Computed values

With r2SCAN+rVV10 with HSE06 band edges, we obtain for Fm-3m CsF(100) on Pbam PbZrO3(001) a valence band offset (film relative to the substrate) of -2.96 eV and a conduction band offset (film relative to the substrate) of 0.855 eV.